Simulation summary

formula; method; binding energy of the molecularly adsorbed state [eV]; activation barrier for H transfer [eV]; binding energy for dissociative chemisorption [eV]; energy released by dissociation (−ΔE_diss) [eV]
CH3SH on a Ge–Ge dimer of Ge(100); CCSD(T) embedded in MP2; 0.815; 0.223; 2.31; 1.49